- gaseous AsO2F, name: fluorodioxoarsenic: ωB97X-D3(BJ) As–O distance (center to ligand) 1.592 Å, R_As–F 1.699 Å, F–As–O angle 111 °, angle between two As–O bonds 138 °
- gaseous AsOBr, name: bromooxoarsenic: ωB97X-D3(BJ) R_As–O 1.599 Å, R_As–Br 2.337 Å, Br–As–O angle 106 °